DFT results

The reaction O-H* + Ru(EtCp)(NC4H4) → O-Ru(NC4H4)* + EtCpH (Ru(EtCp)(NC4H4) = (ethylcyclopentadienyl)(pyrrolyl)ruthenium) on amorphous MoO<sub>3</sub> slab with a surface OH density of 4.1 per nm², modeling the native oxide on molybdenum (cell footprint 1.46 nm², gas pressure set to 10 Pa) was studied in transition-state theory on HSE06-D3(BJ)//r²SCAN+rVV10 (remark: r2SCAN+rVV10 missed its lab check on sticking probabilities; one patch of a glass that a learned potential made), where its log10(k/s⁻¹) from the adsorbed state at 250 °C equals -1.2.

The reaction Ru(chd)(CO)2* + H2 → RuH(chd)(CO)2* + H* (with that H on an atom that held the fragment) on TiN(111), with a full layer of O in the places of the next N, and H on one O in three, carrying the product of Ru(chd)(CO)3 → Ru(chd)(CO)2* + CO (0.93 nm² cell, gas at 10 Pa) was studied in transition-state theory on r²SCAN+rVV10 (remark: not checked against measurements; other bonds change too; the product can fall back, so it assumes a further step that takes 1 s; with estimated vibrations), where its log10 of the net rate per site in s⁻¹ at 150 °C, ignoring competing reactions equals -16.1, its log10 of the net rate per site in s⁻¹ at 250 °C, ignoring competing reactions equals -15.1, its log10 of the net rate per site in s⁻¹ at 350 °C, ignoring competing reactions equals -14.4 and its log10 of the net rate per site in s⁻¹ at 450 °C, ignoring competing reactions equals -13.9.

HfCl4 adsorbed on a full inhibitor layer of pinacolborane (bound by HBpin + H* → BC6H12O2* + H2; 3.3 per nm²), less one molecule per cell, on amorphous HfO2 with 6.7 OH per nm² (1.19 nm² cell) was studied in optB88-vdW//r²SCAN+rVV10 (remark: not checked against measurements; it binds more strongly between the inhibitors; one patch of a glass that a learned potential made), where its molecular E<sub>ads</sub>, negative for exothermic adsorption equals -0.80 eV.

Within transition-state theory on r²SCAN+rVV10, bis(ethylcyclopentadienyl)ruthenium adsorbed on a full inhibitor layer of benzenethiol (bound by PhSH → C6H5S* + ½ H2; 1.9 per nm²), less one molecule per cell, on clean ruthenium (0001) surface (1.57 nm² supercell) (remark: not checked against measurements; the inhibitors move aside, over an unknown barrier; with estimated vibrations) is found to have an Arrhenius E<sub>a</sub> for molecular desorption at 250 °C of 2.46 eV, a log10(A<sub>des</sub> / s⁻¹) for molecular desorption at 250 °C of 18.5, a log10[k<sub>des</sub>,mol (s⁻¹)] at 150 °C of -10.8, a log10[k<sub>des</sub>,mol (s⁻¹)] at 250 °C of -5.2 and a log10[k<sub>des</sub>,mol (s⁻¹)] at 350 °C of -1.4.

The reaction Co(C5H5)* + H2 → CoH* + CpH on amorphous SiO<sub>2</sub> with 4.1 OH per nm² after the reaction O-H* + CoCp2 → O-Co(C<sub>5</sub>H<sub>5</sub>)* + CpH (cell footprint 1.45 nm², gas pressure set to 10 Pa) was studied in transition-state theory on HSE06-D3(BJ)//r²SCAN+rVV10 (remark: not checked against measurements; one patch of a glass that a learned potential made; the precursor's own reaction is doubtful; the slab has a lower form), where its Arrhenius activation energy for desorption of the gaseous product at 250 °C equals 1.14 eV and its log10 of the desorption rate constant of the gaseous product in s⁻¹ at 250 °C equals 7.6.

Within RPBE//r²SCAN+rVV10, the reaction C4H7O2* → C4H7O* + O* at a full inhibitor layer of butanoic acid (bound by nPrCOOH → C4H7O2* + ½ H2; 6.1 per nm²) on bare Cu(111) (1.48 nm² cell) (remark: r2SCAN+rVV10 missed its lab check on layers' densities and losses; the products may lie far above their lowest places) is found to have an E<sub>rxn</sub>, adsorbed final state of 2.21 eV.

Within transition-state theory on rev-vdW-DF2//r²SCAN+rVV10, the reaction C4H9S* + H2O → BuSH + OH* at a full inhibitor layer of butanethiol (bound by BuSH → C4H9S* + ½ H2; 5.4 per nm²) on clean platinum (111) surface (cell footprint 1.67 nm², gas pressure set to 10 Pa) (remark: r2SCAN+rVV10 missed its lab check on layers' densities and losses; the loss may only thin the layer; the reference surface relaxed to a lower form) is found to have a log10 of the net rate per site in s⁻¹ at 150 °C, ignoring competing reactions of -18.7, a log10 of the net rate per site in s⁻¹ at 250 °C, ignoring competing reactions of -15.0, a log10 of the net rate per site in s⁻¹ at 350 °C, ignoring competing reactions of -12.4 and a log10 of the net rate per site in s⁻¹ at 450 °C, ignoring competing reactions of -10.5.

Within transition-state theory on HSE06-D3(BJ)//r²SCAN+rVV10, the reaction Ge-H* + MoO2Cl2 → Ge-Cl* + MoHO2Cl on Si0.5Ge0.5(100)-(2×1), with one H on each dimer atom (1.22 nm² cell, gas at 10 Pa) (remark: r2SCAN+rVV10 missed its lab check on sticking probabilities; one random arrangement of the alloy) is found to have a log10 of the net rate per site in s⁻¹ at 150 °C, ignoring competing reactions of -3.4, a log10 of the net rate per site in s⁻¹ at 250 °C, ignoring competing reactions of -2.8, a log10 of the net rate per site in s⁻¹ at 350 °C, ignoring competing reactions of -2.4 and a log10 of the net rate per site in s⁻¹ at 450 °C, ignoring competing reactions of -2.1.

The reaction MoCl5 → MoCl4* + Cl* at a full inhibitor layer of octylphosphonic acid (bound by OctPO3H2 → PC8H18O3* + ½ H2; 5.4 per nm²) on bare W(110) (1.48 nm² cell, gas at 10 Pa) was studied in transition-state theory on r²SCAN+rVV10 (remark: not checked against measurements; an inhibitor lifts off the surface, over an unknown barrier; each molecule is taken to wait as the bound ion; from a constrained structure, not a true saddle; includes a rearrangement of the surface; the inhibitors move aside, over an unknown barrier; the top may be a constrained point on the way into the layer; with estimated vibrations), where its log10 of the backward rate constant (s⁻¹) at 400 °C equals -5.3 and its log10 of the reactive uptake coefficient at 400 °C equals -10.2.

The reaction Hf(NMe2)4 → C8H23HfN4* + H* (by C-H scission; Hf(NMe2)4 = tetrakis(dimethylamido)hafnium) on clean tantalum (110) surface (cell footprint 1.23 nm², gas pressure set to 10 Pa) was studied in transition-state theory on r²SCAN+rVV10 (remark: this method missed its lab check on sticking probabilities), where its log10 of the net rate per site in s⁻¹ at 150 °C, ignoring competing reactions equals 4.1, its log10 of the net rate per site in s⁻¹ at 250 °C, ignoring competing reactions equals 4.1, its log10 of the net rate per site in s⁻¹ at 350 °C, ignoring competing reactions equals 4.0 and its log10 of the net rate per site in s⁻¹ at 450 °C, ignoring competing reactions equals 4.0.

Methoxo(methyl)bis(methylcyclopentadienyl)hafnium adsorbed on 4H-SiC(0001), with one H on each top Si atom (0.98 nm² cell, gas at 10 Pa) was studied in transition-state theory on HSE06-D3(BJ)//r²SCAN+rVV10 (remark: not checked against measurements; on the hexagonally stacked one of this polytype's two terraces), where its base-10 logarithm of the equilibrium fractional coverage of the intact adsorbate at 250 °C, without reactions equals -7.0.

Tricarbonyl(trimethylenemethane)ruthenium adsorbed on (NH<sub>2</sub> + H)/Si(100)-(2×1) (1 NH<sub>2</sub> and 1 H per dimer, all NH<sub>2</sub> on the same side of the row) (1.18 nm² supercell) was studied in rev-vdW-DF2//r²SCAN+rVV10 (remark: not checked against measurements), where its molecular E<sub>ads</sub>, negative for exothermic adsorption equals -0.47 eV.

Within rev-vdW-DF2//r²SCAN+rVV10, the reaction [C6H5N]H* + HfCl4 → [C6H5N]HfCl3* + HCl at a full inhibitor layer of aniline (bound by aniline → C6H6N* + H*; 3.6 per nm²) on clean CoSi<sub>2</sub>(111) whose top three atomic planes are Si, Co and Si, in that order (1.10 nm² supercell) (remark: not checked against measurements; from a constrained structure, not a true saddle; the true top may be higher) is found to have a transition-state energy relative to the separated reactants of 1.10 eV and an activation barrier relative to the adsorbed state of 1.61 eV.

Within transition-state theory on rev-vdW-DF2//r²SCAN+rVV10, the reaction [C6H5O]* + Ru(EtCp)2 → EtCp* + [C6H5O]Ru(EtCp) (Ru(EtCp)2 = bis(ethylcyclopentadienyl)ruthenium) at a full inhibitor layer of phenol (bound by phenol → C6H5O* + H*; 1.7 per nm²), less one molecule per cell, on amorphous Si3N4 with 4.3 NH2 and 4.3 NH per nm² (1.16 nm² cell, gas at 10 Pa) (remark: not checked against measurements; from a constrained structure, not a true saddle; its edge-sharing tetrahedra may be unusually reactive; one patch of a glass that a learned potential made; the final products' energy is unknown; the slab has a lower form; with estimated vibrations) is found to have a log10 of the net rate per site in s⁻¹ at 150 °C, ignoring competing reactions of -51.3, a log10 of the net rate per site in s⁻¹ at 250 °C, ignoring competing reactions of -41.8 and a log10 of the net rate per site in s⁻¹ at 350 °C, ignoring competing reactions of -35.3.

The reaction HfCl4 → HfCl3* + Cl* at a full inhibitor layer of butylphosphonic acid (bound by BuPO3H2 → PC4H10O3* + H*; 2.8 per nm²) on wurtzite CoO(0001) with 5.7 bridging OH per nm² (a model of cobalt's native oxide) (1.40 nm² cell) was studied in r²SCAN+rVV10 (remark: not checked against measurements; a higher saddle may lie on the way; from a constrained structure, not a true saddle), where its transition-state energy relative to the separated reactants equals -1.06 eV, its activation barrier relative to the adsorbed state equals 0.42 eV and its change in transition-state energy on inhibition, inhibited minus uninhibited, most favourable site on each surface equals 1.70 eV.

Within transition-state theory on HSE06-D3(BJ)//r²SCAN+rVV10, the reaction Ru(cymene)(chd·H)* + H2 → RuH(cymene)(chd·H)* + H* (with that H on an atom that held the fragment, and then RuC16H24 leaves to the gas) on amorphous TiO<sub>2</sub> surface with 4.1 OH per nm², after Ru(cymene)(chd) adsorption via H transfer from O-H* to chd, giving O-Ru(cymene)(chd·H)* (cell footprint 1.46 nm², gas pressure set to 10 Pa) (remark: not checked against measurements; a lower path may exist; an upper limit; one patch of a glass that a learned potential made) is found to have a log10 of the net rate per site in s⁻¹ at 150 °C, ignoring competing reactions of -10.3, a log10 of the net rate per site in s⁻¹ at 250 °C, ignoring competing reactions of -7.4, a log10 of the net rate per site in s⁻¹ at 350 °C, ignoring competing reactions of -5.5 and a log10 of the net rate per site in s⁻¹ at 450 °C, ignoring competing reactions of -4.3.

MoCl5 adsorbed on a full inhibitor layer of aniline (bound by aniline + OH* → C6H6N* + H2O; 3.8 per nm²), less one molecule per cell, on model Ru native oxide: disordered RuO<sub>2</sub> overlayer on Ru(0001), 3.8 OH per nm² (1.57 nm² supercell) was studied in r²SCAN+rVV10 (remark: one patch of a glass that a learned potential made), where its minimum Cl(molecule)–H(inhibitor) distance equals 2.26 Å, its shortest chlorine–ruthenium distance, from the molecule to the surface equals 2.56 Å, its Δz of the precursor's Mo from the undisturbed layer's top heavy atom, positive above it equals -2.1 Å and its net Bader charge of the adsorbed molecule equals -0.65 e.

Within transition-state theory on HSE06-D3(BJ)//r²SCAN+rVV10, the reaction O-H* + Ru(EtCp)(dmpd) → O-Ru(EtCp)* + Hdmpd (Ru(EtCp)(dmpd) = (2,4-dimethylpentadienyl)(ethylcyclopentadienyl)ruthenium) on hydroxylated monoclinic ZrO2(-111), with 4.5 bridging OH per nm² (1.33 nm² cell, gas at 10 Pa) (remark: r2SCAN+rVV10 missed its lab check on sticking probabilities) is found to have an Arrhenius activation energy for reaction from the adsorbed state (250 °C) of 1.42 eV, a log10(k/s⁻¹) from the adsorbed state at 250 °C of 0.5, a log10 of the backward rate constant (s⁻¹) at 250 °C of 7.2 and a log10 of the reactive uptake coefficient at 250 °C of -6.7.

The reaction BuSH → SH* + C4H9* (BuSH = butanethiol) on NiAl(110) (clean surface) (0.92 nm² supercell) was studied in r²SCAN+rVV10 (remark: not checked against measurements), where its energy of the adsorbed products relative to the separated reactants, with surface annealing equals -1.29 eV.

The reaction [C6H13S]* + MoCl5 → Cl* + [C6H13S]MoCl4* at a full inhibitor layer of hexanethiol (bound by HexSH → C6H13S* + ½ H2; 5.9 per nm²) on clean molybdenum (110) surface (1.54 nm² supercell) was studied in rev-vdW-DF2//r²SCAN+rVV10 (remark: not checked against measurements; the top may be a constrained point on the way into the layer), where its transition-state energy relative to the separated reactants equals 1.58 eV.

The reaction MoO2(acac)* + H2 → MoHO2* + Hacac on amorphous WO3 with 4.1 OH per nm² (a model of tungsten's native oxide), carrying the product of MoO2(acac)2 → MoO2(acac)* + acac* (cell footprint 1.46 nm², gas pressure set to 10 Pa) was studied in transition-state theory on optB88-vdW//r²SCAN+rVV10 (remark: not checked against measurements; a structure isn't fully relaxed; one patch of a glass that a learned potential made; the precursor's own reaction is doubtful), where its log10 of the net rate per site in s⁻¹ at 150 °C, ignoring competing reactions equals -12.2, its log10 of the net rate per site in s⁻¹ at 250 °C, ignoring competing reactions equals -8.6, its log10 of the net rate per site in s⁻¹ at 350 °C, ignoring competing reactions equals -6.6 and its log10 of the net rate per site in s⁻¹ at 450 °C, ignoring competing reactions equals -5.3.